First-principles data

## amorphous HfO2 on amorphous InGa3Zn2O8, In atom (bonded to 6 O at 2.01 to 2.42 Å; 2.7 Å from the defect's centre; 2.6 Å into the amorphous InGa3Zn2O8 from the interface) at an O vacancy with added N (charge +5; 0.3 Å into the amorphous InGa3Zn2O8 from the interface) in a stack
DFT-HSE06 results
remark: one small model of the interface; includes a wider rearrangement of the stack; atoms move off their sites
ground-state IAO charge of In: 1.20 e